Calculated properties

cubic Laves phase PrPt2 was studied in HSE06 (remark: 4f levels left out), where its calculated band gap equals 0.0 eV.
RbAg3Te2 (C2/m) was studied in HSE06, where its calculated band gap equals 0.9 eV.
lanthanum metaphosphate (No. 20) was studied in r2SCAN0, where its calculated band gap equals 8.7 eV.
IrSBr5 (No. 2) was studied in an optimally tuned hybrid with spin-orbit coupling, where its calculated band gap equals 2.6 eV.